Relaxed structures from a DFT study of RhCl3 adsorbed on Rh(111) precovered with 5.0 C2H5 per nm²

They can include metastable forms and reference structures, such as a clean host or a free molecule. Learned potentials proposed many of the starting structures, and made any amorphous part.

A slab (C10Cl3H25Rh65), relaxed in rev-vdW-DF2 with the first 32 atoms held:
103
Lattice="10.7803 0 0 -5.3901 9.336 0 0 0 25" pbc="T T F"
Rh 0 1.556 6
Rh 2.695 1.556 6
Rh 5.39 1.556 6
Rh 8.085 1.556 6
Rh -1.347 3.89 6
Rh 1.347 3.89 6
Rh 4.043 3.89 6
Rh 6.738 3.89 6
Rh -2.695 6.224 6
Rh 0 6.224 6
Rh 2.695 6.224 6
Rh 5.39 6.224 6
Rh -4.043 8.558 6
Rh -1.348 8.558 6
Rh 1.348 8.558 6
Rh 4.043 8.558 6
Rh 1.347 0.778 8.2
Rh 4.043 0.778 8.2
Rh 6.738 0.778 8.2
Rh 9.433 0.778 8.2
Rh 0 3.112 8.2
Rh 2.695 3.112 8.2
Rh 5.39 3.112 8.2
Rh 8.085 3.112 8.2
Rh -1.347 5.446 8.2
Rh 1.347 5.446 8.2
Rh 4.043 5.446 8.2
Rh 6.738 5.446 8.2
Rh -2.695 7.78 8.2
Rh 0 7.78 8.2
Rh 2.695 7.78 8.2
Rh 5.39 7.78 8.2
Rh 6.739 2.329 10.347
Rh 2.681 0.005 10.393
Rh 10.771 0.001 10.357
Rh 1.35 2.336 10.361
Rh 4.041 2.334 10.386
Rh 9.424 2.346 10.363
Rh -0.015 4.672 10.361
Rh 2.681 4.668 10.396
Rh 5.374 4.665 10.362
Rh 8.081 4.668 10.376
Rh -1.355 7.006 10.385
Rh 1.351 7.006 10.391
Rh 4.029 6.991 10.375
Rh 6.729 6.988 10.389
Rh -0.025 9.329 10.368
Rh 2.703 9.333 10.37
Rh -0.046 1.532 12.482
Rh 5.367 1.589 12.501
Rh 1.345 3.907 12.512
Rh 6.776 3.882 12.514
Rh 5.373 6.19 12.527
Rh -0.013 6.255 12.526
Rh -4.053 8.575 12.53
Rh 1.338 8.553 12.523
Rh 8.036 1.534 12.59
Rh 2.707 1.607 12.583
Rh -1.327 3.856 12.641
Rh 4.092 3.925 12.634
Rh -2.679 6.189 12.568
Rh 4.047 8.547 12.556
Rh -1.382 8.57 12.598
Rh 2.638 6.244 12.663
C 6.997 0.863 14.297
H 0.904 3.462 14.333
H 5.975 1.327 14.436
C -0.23 3.3 14.355
H 1.372 9.079 14.38
H -0.301 2.187 14.499
C 4.695 4.638 14.527
H 4.948 5.737 14.525
C 1.891 6.188 14.638
H 0.814 6.496 14.602
Cl 5.532 8.646 14.623
H 6.719 3.77 14.711
H 1.889 5.121 14.909
Cl -2.691 6.386 14.924
Rh -2.582 8.684 14.926
Cl 2.834 1.669 14.981
H 3.734 4.572 15.057
C 5.772 3.899 15.288
H 8.818 0.755 15.507
C 7.815 1.201 15.545
H 2.638 8.058 15.51
H 7.931 2.285 15.648
H 5.421 2.904 15.594
C -0.661 3.96 15.663
H -0.404 5.025 15.679
C 2.596 6.987 15.723
H -1.744 3.889 15.828
H -0.293 7.777 15.821
H 3.63 6.649 15.877
H 5.002 0.225 16.03
C -0.936 8.614 16.13
H 6.064 4.464 16.193
H 7.308 0.829 16.454
H -0.152 3.465 16.51
H 2.063 6.855 16.684
C -1.476 8.428 17.54
H -1.999 7.467 17.661
H -2.166 9.235 17.832
H -0.644 8.442 18.27

A slab (C10Cl3H25Rh65), relaxed in rev-vdW-DF2 with the first 32 atoms held:
103
Lattice="10.7803 0 0 -5.3901 9.336 0 0 0 25" pbc="T T F"
Rh 0 1.556 6
Rh 2.695 1.556 6
Rh 5.39 1.556 6
Rh 8.085 1.556 6
Rh -1.347 3.89 6
Rh 1.347 3.89 6
Rh 4.043 3.89 6
Rh 6.738 3.89 6
Rh -2.695 6.224 6
Rh 0 6.224 6
Rh 2.695 6.224 6
Rh 5.39 6.224 6
Rh -4.043 8.558 6
Rh -1.348 8.558 6
Rh 1.348 8.558 6
Rh 4.043 8.558 6
Rh 1.347 0.778 8.2
Rh 4.043 0.778 8.2
Rh 6.738 0.778 8.2
Rh 9.433 0.778 8.2
Rh 0 3.112 8.2
Rh 2.695 3.112 8.2
Rh 5.39 3.112 8.2
Rh 8.085 3.112 8.2
Rh -1.347 5.446 8.2
Rh 1.347 5.446 8.2
Rh 4.043 5.446 8.2
Rh 6.738 5.446 8.2
Rh -2.695 7.78 8.2
Rh 0 7.78 8.2
Rh 2.695 7.78 8.2
Rh 5.39 7.78 8.2
Rh 2.701 0.005 10.369
Rh 8.082 0.007 10.368
Rh 1.342 2.34 10.361
Rh 4.024 2.342 10.398
Rh 6.739 2.328 10.368
Rh 9.423 2.335 10.38
Rh -0.015 4.663 10.363
Rh 2.687 4.659 10.403
Rh 5.379 4.656 10.373
Rh 8.079 4.659 10.378
Rh -1.354 7.001 10.373
Rh 1.351 6.992 10.378
Rh 4.032 6.985 10.361
Rh 6.737 6.989 10.372
Rh -0.007 9.333 10.359
Rh 5.389 9.332 10.372
Rh -0.043 1.512 12.498
Rh 5.372 1.548 12.494
Rh 1.34 3.934 12.534
Rh 6.767 3.872 12.53
Rh 5.37 6.229 12.509
Rh -0.005 6.259 12.508
Rh 1.325 8.548 12.505
Rh 4.048 8.544 12.513
Rh -4.051 8.552 12.54
Rh 2.665 1.581 12.575
Rh -2.69 6.197 12.554
Rh 2.698 6.244 12.643
Rh -1.401 8.566 12.594
Rh 8.058 1.518 12.672
Rh -1.314 3.882 12.656
Rh 4.103 3.895 12.669
H 1.022 3.727 14.302
C -0.144 3.666 14.396
C 7.479 1 14.633
H -0.278 2.607 14.677
C 4.529 3.482 14.692
H 6.71 3.779 14.739
C 2.51 6.462 14.721
H 1.878 9.243 14.657
H 6.515 1.501 14.818
H 4.487 2.385 14.763
Cl 2.147 1.498 14.89
Cl -2.859 6.29 14.872
H 1.572 7.009 14.914
H -0.45 7.936 14.913
H 3.873 8.166 14.916
Rh -3.002 8.563 14.942
H 2.384 5.44 15.109
H 4.715 0.357 15.23
H 3.625 3.869 15.188
H 4.63 6.601 15.22
C 5.788 3.99 15.341
C 3.693 7.161 15.346
H -0.21 5.605 15.421
H 5.774 5.065 15.537
C -1.014 8.684 15.499
H 9.468 0.921 15.574
C -0.379 4.538 15.621
C 8.469 1.356 15.729
H 8.572 2.445 15.832
H -1.403 4.428 16.001
H 5.961 3.472 16.306
H 0.311 4.224 16.426
H 3.549 7.315 16.434
H 8.102 0.968 16.699
Cl -4.363 8.495 16.822
C -0.921 8.426 16.989
H -1.297 7.432 17.267
H 0.148 8.474 17.278
H -1.464 9.179 17.574

A slab (C10Cl3H25Rh65), relaxed in rev-vdW-DF2 with the first 32 atoms held:
103
Lattice="10.7803 0 0 -5.3901 9.336 0 0 0 25" pbc="T T F"
Rh 0 1.556 6
Rh 2.695 1.556 6
Rh 5.39 1.556 6
Rh 8.085 1.556 6
Rh -1.347 3.89 6
Rh 1.347 3.89 6
Rh 4.043 3.89 6
Rh 6.738 3.89 6
Rh -2.695 6.224 6
Rh 0 6.224 6
Rh 2.695 6.224 6
Rh 5.39 6.224 6
Rh -4.043 8.558 6
Rh -1.348 8.558 6
Rh 1.348 8.558 6
Rh 4.043 8.558 6
Rh 1.347 0.778 8.2
Rh 4.043 0.778 8.2
Rh 6.738 0.778 8.2
Rh 9.433 0.778 8.2
Rh 0 3.112 8.2
Rh 2.695 3.112 8.2
Rh 5.39 3.112 8.2
Rh 8.085 3.112 8.2
Rh -1.347 5.446 8.2
Rh 1.347 5.446 8.2
Rh 4.043 5.446 8.2
Rh 6.738 5.446 8.2
Rh -2.695 7.78 8.2
Rh 0 7.78 8.2
Rh 2.695 7.78 8.2
Rh 5.39 7.78 8.2
Rh -0.001 0.006 10.372
Rh 2.698 0.009 10.36
Rh 8.081 0 10.36
Rh 1.358 2.338 10.372
Rh 4.037 2.344 10.388
Rh 6.738 2.331 10.361
Rh 9.425 2.338 10.37
Rh -0.006 4.663 10.364
Rh 2.691 4.665 10.415
Rh 5.377 4.655 10.382
Rh 8.082 4.661 10.368
Rh -1.367 6.994 10.388
Rh 1.355 6.994 10.378
Rh 4.041 6.979 10.389
Rh 6.727 6.992 10.359
Rh -0.015 9.331 10.361
Rh -0.033 1.513 12.515
Rh 5.391 1.557 12.503
Rh 6.766 3.845 12.513
Rh 1.356 3.922 12.537
Rh -0.012 6.256 12.514
Rh 4.029 8.549 12.505
Rh -4.061 8.585 12.495
Rh 1.319 8.568 12.504
Rh 8.065 1.525 12.635
Rh 2.71 1.578 12.579
Rh -1.312 3.871 12.628
Rh -2.675 6.199 12.557
Rh 5.375 6.241 12.55
Rh -1.399 8.555 12.583
Rh 4.09 3.893 12.674
Rh 2.666 6.258 12.692
C -0.169 3.352 14.33
H 0.959 3.575 14.37
H -0.184 2.242 14.522
C 8.042 1.32 14.716
Cl 6.957 6.204 14.67
C 2.069 6.386 14.718
H 1.062 6.845 14.73
C 4.261 4.162 14.753
H 4.364 5.249 14.8
H 1.424 8.866 14.809
H 5.897 1.044 14.928
Cl 2.733 1.356 14.933
Rh -3.224 8.454 14.882
H 8.986 0.833 15.009
H 6.324 3.485 15.048
H 1.946 5.343 15.043
H 8.048 2.35 15.095
H 3.267 3.889 15.133
H -1.123 6.921 15.147
C 6.844 0.559 15.214
H 3.41 8.062 15.21
H -0.656 8.65 15.32
C 5.35 3.508 15.568
H -1.827 4.069 15.594
C -0.728 4.061 15.569
H -0.389 5.105 15.6
C 3.011 7.136 15.646
C -1.381 7.884 15.607
H 5.085 2.485 15.854
H 3.882 6.539 15.943
H 6.847 0.458 16.32
Cl -4.924 8.892 16.406
H -0.369 3.555 16.482
H 5.508 4.085 16.5
H 2.486 7.417 16.579
C -1.572 7.79 17.107
H -2.319 7.036 17.392
H -0.606 7.491 17.561
H -1.861 8.752 17.553

A slab (C10Cl3H25Rh65), relaxed in rev-vdW-DF2 with the first 32 atoms held:
103
Lattice="10.7803 0 0 -5.3901 9.336 0 0 0 25" pbc="T T F"
Rh 0 1.556 6
Rh 2.695 1.556 6
Rh 5.39 1.556 6
Rh 8.085 1.556 6
Rh -1.347 3.89 6
Rh 1.347 3.89 6
Rh 4.043 3.89 6
Rh 6.738 3.89 6
Rh -2.695 6.224 6
Rh 0 6.224 6
Rh 2.695 6.224 6
Rh 5.39 6.224 6
Rh -4.043 8.558 6
Rh -1.348 8.558 6
Rh 1.348 8.558 6
Rh 4.043 8.558 6
Rh 1.347 0.778 8.2
Rh 4.043 0.778 8.2
Rh 6.738 0.778 8.2
Rh 9.433 0.778 8.2
Rh 0 3.112 8.2
Rh 2.695 3.112 8.2
Rh 5.39 3.112 8.2
Rh 8.085 3.112 8.2
Rh -1.347 5.446 8.2
Rh 1.347 5.446 8.2
Rh 4.043 5.446 8.2
Rh 6.738 5.446 8.2
Rh -2.695 7.78 8.2
Rh 0 7.78 8.2
Rh 2.695 7.78 8.2
Rh 5.39 7.78 8.2
Rh 2.674 0.004 10.407
Rh 5.381 0.005 10.367
Rh 8.091 0.019 10.368
Rh 1.338 2.336 10.351
Rh 9.429 2.333 10.417
Rh 4.044 2.353 10.355
Rh 6.754 2.358 10.395
Rh -0.014 4.661 10.356
Rh 2.689 4.679 10.373
Rh 5.381 4.674 10.374
Rh 8.083 4.661 10.373
Rh -1.36 7.015 10.363
Rh 1.355 7.003 10.365
Rh 4.04 6.999 10.384
Rh 6.724 6.999 10.375
Rh 5.391 9.329 10.378
Rh 2.716 1.576 12.503
Rh 5.407 1.557 12.495
Rh 1.305 3.919 12.477
Rh -0.014 6.231 12.493
Rh 5.307 6.222 12.548
Rh -2.687 6.267 12.492
Rh 1.346 8.582 12.499
Rh 3.997 8.555 12.511
Rh -0.031 1.551 12.57
Rh 3.986 3.855 12.633
Rh 6.706 3.907 12.563
Rh -1.334 8.585 12.585
Rh 8.039 1.563 12.699
Rh -1.336 3.921 12.656
Rh 2.636 6.244 12.684
Rh -4.096 8.587 12.776
H 2.749 1.916 14.313
H 0.296 1.413 14.366
C 3.281 2.94 14.403
C 0.666 0.308 14.494
Cl 6.038 5.331 14.615
C 1.864 6.607 14.605
H 1.665 7.695 14.649
H 2.46 3.589 14.744
C -1.239 4.402 14.72
H -1.156 5.505 14.743
H 0.868 6.127 14.696
C 7.804 1.735 14.795
Rh -3.149 7.02 14.786
H 4.141 8.627 14.815
H 7.249 2.679 14.905
Cl -1.398 8.537 14.935
H -2.263 4.168 15.039
H 1.6 0.487 15.052
H 8.841 1.92 15.097
H 5.148 2.119 15.175
H 6.198 0.324 15.305
H 0.805 4.045 15.403
C 5.038 8.952 15.38
C 4.285 2.701 15.521
C 7.174 0.671 15.668
C -0.231 3.818 15.685
H 3.753 6.616 15.714
H -0.314 2.728 15.81
C 2.739 6.204 15.78
H 2.424 9.128 15.8
H 4.653 3.648 15.937
H 2.834 5.116 15.885
H 5.478 8.061 15.853
H 10.08 0.288 16.186
H 3.812 2.132 16.342
H 7.001 1.094 16.677
H -0.402 4.269 16.681
H 2.283 6.579 16.716
Cl -2.981 6.579 17.053

A slab (C10Cl3H25Rh65), relaxed in rev-vdW-DF2 with the first 32 atoms held:
103
Lattice="10.7803 0 0 -5.3901 9.336 0 0 0 25" pbc="T T F"
Rh 0 1.556 6
Rh 2.695 1.556 6
Rh 5.39 1.556 6
Rh 8.085 1.556 6
Rh -1.347 3.89 6
Rh 1.347 3.89 6
Rh 4.043 3.89 6
Rh 6.738 3.89 6
Rh -2.695 6.224 6
Rh 0 6.224 6
Rh 2.695 6.224 6
Rh 5.39 6.224 6
Rh -4.043 8.558 6
Rh -1.348 8.558 6
Rh 1.348 8.558 6
Rh 4.043 8.558 6
Rh 1.347 0.778 8.2
Rh 4.043 0.778 8.2
Rh 6.738 0.778 8.2
Rh 9.433 0.778 8.2
Rh 0 3.112 8.2
Rh 2.695 3.112 8.2
Rh 5.39 3.112 8.2
Rh 8.085 3.112 8.2
Rh -1.347 5.446 8.2
Rh 1.347 5.446 8.2
Rh 4.043 5.446 8.2
Rh 6.738 5.446 8.2
Rh -2.695 7.78 8.2
Rh 0 7.78 8.2
Rh 2.695 7.78 8.2
Rh 5.39 7.78 8.2
Rh 2.699 0.01 10.368
Rh 8.085 0.008 10.356
Rh -1.348 2.337 10.374
Rh 1.35 2.343 10.372
Rh 4.037 2.337 10.405
Rh 6.74 2.334 10.355
Rh -0.013 4.662 10.363
Rh 2.688 4.669 10.382
Rh 5.375 4.659 10.369
Rh 8.079 4.665 10.383
Rh -1.369 6.999 10.388
Rh 1.342 7.004 10.388
Rh 4.032 6.987 10.364
Rh 6.731 6.995 10.372
Rh -0.018 9.335 10.358
Rh 5.387 9.334 10.38
Rh -0.037 1.55 12.52
Rh 5.362 1.579 12.514
Rh 1.343 3.928 12.513
Rh 6.731 3.881 12.513
Rh -0.016 6.225 12.51
Rh 5.373 6.227 12.505
Rh 1.325 8.541 12.495
Rh 4.062 8.547 12.53
Rh -4.049 8.573 12.538
Rh 8.054 1.536 12.616
Rh 2.674 1.601 12.584
Rh -1.333 3.855 12.631
Rh -2.694 6.192 12.581
Rh 2.669 6.263 12.649
Rh -1.413 8.559 12.588
Rh 4.071 3.914 12.673
C 7.047 0.881 14.329
H 6.002 1.314 14.398
H 1.466 9.094 14.351
C -1.01 3.538 14.681
C 2.488 6.714 14.7
H 3.827 8.476 14.655
H -0.812 2.463 14.84
C 4.298 4.188 14.751
H 4.485 5.262 14.836
Cl 2.363 1.503 14.908
H 1.069 4.154 14.871
Cl -3.212 6.206 14.886
H 1.513 7.189 14.887
H -0.617 7.672 14.922
H 6.343 3.514 15.036
Rh -3.084 8.527 14.954
H -2 3.779 15.096
H 3.295 3.961 15.136
H -0.115 5.449 15.222
H 2.453 5.723 15.166
C 3.624 7.542 15.245
C 0.075 4.369 15.317
H 4.58 7.006 15.297
H 4.689 0.06 15.444
C 5.357 3.457 15.532
C -1.12 8.392 15.591
H 8.762 0.866 15.702
C 7.713 1.182 15.675
H 5.098 2.403 15.704
H 7.679 2.251 15.907
H 3.414 7.908 16.267
H 0.168 4.131 16.396
H 7.18 0.651 16.485
H 5.48 3.935 16.522
Cl -4.423 8.655 16.843
C -1.078 7.952 17.038
H -1.563 6.979 17.196
H -0.015 7.845 17.335
H -1.545 8.685 17.708

A slab (C10Cl3H25Rh65), relaxed in rev-vdW-DF2 with the first 32 atoms held:
103
Lattice="10.7803 0 0 -5.3901 9.336 0 0 0 25" pbc="T T F"
Rh 0 1.556 6
Rh 2.695 1.556 6
Rh 5.39 1.556 6
Rh 8.085 1.556 6
Rh -1.347 3.89 6
Rh 1.347 3.89 6
Rh 4.043 3.89 6
Rh 6.738 3.89 6
Rh -2.695 6.224 6
Rh 0 6.224 6
Rh 2.695 6.224 6
Rh 5.39 6.224 6
Rh -4.043 8.558 6
Rh -1.348 8.558 6
Rh 1.348 8.558 6
Rh 4.043 8.558 6
Rh 1.347 0.778 8.2
Rh 4.043 0.778 8.2
Rh 6.738 0.778 8.2
Rh 9.433 0.778 8.2
Rh 0 3.112 8.2
Rh 2.695 3.112 8.2
Rh 5.39 3.112 8.2
Rh 8.085 3.112 8.2
Rh -1.347 5.446 8.2
Rh 1.347 5.446 8.2
Rh 4.043 5.446 8.2
Rh 6.738 5.446 8.2
Rh -2.695 7.78 8.2
Rh 0 7.78 8.2
Rh 2.695 7.78 8.2
Rh 5.39 7.78 8.2
Rh 2.684 0.002 10.359
Rh 5.383 0.006 10.378
Rh 10.755 0.021 10.357
Rh 1.352 2.333 10.383
Rh 4.029 2.329 10.402
Rh 6.71 2.34 10.367
Rh 9.423 2.346 10.383
Rh -2.692 4.672 10.38
Rh 0.001 4.667 10.39
Rh 2.701 4.659 10.36
Rh 5.379 4.669 10.366
Rh -1.352 6.991 10.386
Rh 1.342 6.992 10.381
Rh 4.053 7.005 10.392
Rh 6.733 7.009 10.351
Rh 2.697 9.332 10.373
Rh -0.029 1.548 12.518
Rh 8.065 1.577 12.519
Rh 1.331 3.897 12.517
Rh 6.727 3.895 12.496
Rh 2.694 6.233 12.513
Rh 5.377 6.239 12.541
Rh -4.097 8.571 12.522
Rh -1.374 8.563 12.529
Rh 1.332 8.556 12.499
Rh 2.695 1.553 12.583
Rh 4.023 3.904 12.638
Rh -2.643 6.256 12.557
Rh 5.408 1.549 12.671
Rh -1.327 3.878 12.659
Rh 0.039 6.239 12.682
Rh 4.026 8.57 12.669
H 7.482 1.745 14.434
C 6.355 1.828 14.528
C 3.245 4.461 14.493
H 3.116 5.579 14.493
Cl 6.804 5.863 14.542
H 2.21 4.046 14.564
H 6.181 2.902 14.726
C 0.049 6.85 14.7
H 0.239 7.939 14.676
Rh -2.907 8.038 14.655
C 3.513 8.66 14.708
H -0.394 1.726 14.82
C -1.384 3.697 14.757
H 2.502 8.214 14.752
H 8.797 0.396 14.924
Cl 2.6 1.013 14.865
H -1.045 6.753 14.888
H 8.352 3.45 14.99
H -1.201 4.712 15.128
C -0.427 2.695 15.367
H 0.607 3.061 15.403
H 4.516 6.936 15.614
H 6.441 0.012 15.745
C 5.969 1.002 15.746
C 4.428 8.024 15.73
H 5.443 8.447 15.697
H 4.885 0.859 15.837
C 4.003 4.075 15.753
H 5.015 4.502 15.783
C 0.82 6.228 15.846
H 1.883 6.508 15.848
H 4.075 2.986 15.856
H 0.754 5.133 15.878
H -0.724 2.44 16.403
H 3.462 4.455 16.64
H 6.313 1.522 16.659
H 4.032 8.22 16.746
H 0.382 6.605 16.79
Cl -2.777 7.847 16.965
